First-principles data

At the r2SCAN+rVV10 level, strontium nitride chloride (R-3m, No. 166) shows a density of 4.11 g/cm³, an energy above competing phases of -100 meV/atom and a cohesive energy of 4.25 eV/atom.

According to r2SCAN meta-GGA, As2 Ba1 C1 Zr2 (P4/mmm, No. 123) has an energy of formation of -1.04 eV/atom.

According to learned potential, on a structure that it relaxed and DFT didn't, hexagonal niobium disilicide(11-21) (slab: large) has an adsorption energy of F by a learned potential, on a structure that it relaxed and DFT didn't of -1.42 eV.

At the r2SCAN+rVV10, against HSE06's band edges level, Li_Be in Be3 Se4 Zn1 (Pmn2_1, No. 31) shows a defect's acceptor level, above the valence-band top of 0.46 eV and a defect's deepest level, from the nearer band edge of 0.46 eV.

At the r2SCAN+rVV10 level, the (013) surface of La3Sb2N (Pnma) shows an ionization energy of 3.79 eV.

According to r2SCAN meta-GGA, Be2 Fe5 Ta3 (P4/mbm, No. 127) has a shear modulus of 93 GPa and a Young's modulus of 235 GPa.

At the r2SCAN meta-GGA level, Ga1 Gd3 O1 (Pm-3m, No. 221) shows a volume of 21.5 Å³/atom.

According to r2SCAN meta-GGA, InPO4 (Pnma) has a density of 4.67 g/cm³, an energy above competing phases of 6 meV/atom and a cohesive energy of 5.10 eV/atom. Experimentally, InPO4 (orthorhombic, Cmcm) has a density of 4.9 g/cm³ (298 K).

According to r2SCAN+rVV10, Au3 Sr2 (R-3m, No. 166) has a bulk modulus of 39 GPa.

According to r2SCAN meta-GGA, Lu2Si2O7 (C2/m) has a density of 6.20 g/cm³, an energy above competing phases of -20 meV/atom and a cohesive energy of 6.89 eV/atom. Measurements on Lu2Si2O7 (C2/m) find a density of 6.23 g/cm³ (thortveitite type, monoclinic).

At the r2SCAN meta-GGA level, C1 Mo2 Si2 Sr1 (P4/mmm, No. 123) shows a volume of 16.6 Å³/atom.

At the HSE06 hybrid DFT level, Bi6 Mg1 O20 P4 (P-1, No. 2) shows a calculated band gap of 4.81 eV.

At the rev-vdW-DF2 level, Li3Ti4Cl11 (P3) shows a net moment of 0.00 μB/atom.

At the r2SCAN meta-GGA level, BaCuSeCl (P4/nmm) shows a bulk modulus of 44 GPa.

At the r2SCAN+U+rVV10 level, Cu11 O18 Sn3 Tl4 (C2/m, No. 12) shows a bulk modulus of 62 GPa.

At the HSE06 hybrid DFT level, In5 Mg3 Te12 Tl1 (I-4, No. 82) shows a calculated band gap of 1.34 eV.